r2SCAN+rVV10 predicts that In(CH3)3/Cu(111) (clean surface) (coverage 1.14 × 10¹⁴ cm⁻², molecular state) (remark: at best metastable, as a reacted form is lower in r2SCAN+rVV10) has a q_ads (Bader, net) of -0.12 e and a work function change upon adsorption of -0.19 eV. transition-state theory on HSE06-D3(BJ)//r2SCAN+rVV10 gives the reaction SiH3Me → SiCH5* + H* (SiH3Me = methylsilane) on dehydrated a-SiO2 (1.4 free OH nm⁻², strained and exposed Si) (1.45 nm² slab cell, gas phase at 10 Pa) (remark: r2SCAN+rVV10 missed its lab check on sticking probabilities; one patch of a glass that a learned potential made; the product can fall back, so it assumes a further step that takes 1 s; the slab has a lower form; with estimated vibrations) a log10 of net reaction events per site per second at 150 °C, disregarding competing reactions of 0.6, a log10 of net reaction events per site per second at 250 °C, disregarding competing reactions of 0.5, a log10 of net reaction events per site per second at 350 °C, disregarding competing reactions of -1.0 and a log10 of net reaction events per site per second at 450 °C, disregarding competing reactions of -2.6. HSE06 ΔSCF on r2SCAN geometries gives a Ga atom (neighbours O at 1.80, 1.84, 1.86 and 1.88 Å; nearest metal Zn at 3.15 Å; 2.41 Å from the defect) at interstitial H (charge +1; as a hydroxyl; nearest metals Ga at 2.4 Å, In at 2.6 Å, Zn at 3.2 Å, Zn at 3.4 Å and Ga at 3.8 Å) in amorphous InGaZnO4 of low density (5.24 g/cm³) (remark: not checked against measurements; a learned potential made the glass; the structure isn't a minimum in HSE06; without the cell's charged background, about 0.2 eV higher per unit of positive charge) a Ga 2p core-level shift (CLS) from the mean Ga binding energy in the pristine film of 0.36 eV. transition-state theory on r2SCAN+rVV10 predicts that the reaction O-H* + HfCp(NMe2)3 → O-Hf(C5H5)(NMe2)2* + HNMe2 (HfCp(NMe2)3 = (cyclopentadienyl)tris(dimethylamido)hafnium) at a full inhibitor layer of butanoic acid (bound by nPrCOOH + OH* → C4H7O2* + H2O; 5.0 per nm²), less one molecule per cell, on amorphous HfO2 with 6.7×10¹⁴ OH/cm² (1.19 nm² slab cell, gas phase at 10 Pa) (remark: not checked against measurements; a surface atom is drawn up, over an unknown barrier; an unconfirmed saddle; one patch of a glass that a learned potential made; with estimated vibrations) has a log10 of net reaction events per site per second at 150 °C, disregarding competing reactions of -15.9, a log10 of net reaction events per site per second at 250 °C, disregarding competing reactions of -13.8 and a log10 of net reaction events per site per second at 350 °C, disregarding competing reactions of -12.3. PBEsol ΔSCF on r2SCAN+rVV10 geometries gives a Cl atom (in Cl4Si2; bonded to Si; one of 2 alike) of reacted Si2Cl6 (split into Cl4Si2 (on O and Ru) and 2 × Cl (on Ru)) on Ru(0001)-(2×2) with 0.25 ML of O in hcp sites (areal coverage of 0.99 per square nanometer) (remark: its lab check passed, but had no case like this; other products may be lower) a Cl 2p3/2 core-level binding energy relative to E_F (calibrated against one experimental peak) of 198.76 eV. r2SCAN with HSE06 band edges predicts that vanadium (V, which isn't a vacancy) on C's site in 3C-SiC (F-43m) (in the growth that favours it most, with chemical potentials relative to the elements of -1.01 eV for V and -0.4 eV for C) (remark: not checked against measurements) has a formation energy in the +2 charge state with the Fermi level at the valence band maximum of 4.34 eV, a formation energy in the +1 charge state with the Fermi level at the valence band maximum of 5.67 eV, a formation energy in the 0 charge state with the Fermi level at the valence band maximum of 7.54 eV, a formation energy in the -1 charge state with the Fermi level at the valence band maximum of 10.15 eV and an energy of defect formation with the Fermi level at the gap centre of 6.57 eV. HSE06 predicts that MnP-type PtSi (remark: not checked against measurements; the lattice has imaginary phonons at 295 K in one or more functionals) has a ballistic conductance per unit area across the (001) plane of 0.396 ×10¹⁵ S/m², a ballistic conductance per unit area across the (100) plane of 0.456 ×10¹⁵ S/m², a ballistic conductance per unit area across the (010) plane of 0.437 ×10¹⁵ S/m², a ballistic conductance per unit area across the (110) plane of 0.446 ×10¹⁵ S/m², a ballistic conductance per unit area across the (101) plane of 0.455 ×10¹⁵ S/m² and a ballistic conductance per unit area across the (011) plane of 0.440 ×10¹⁵ S/m².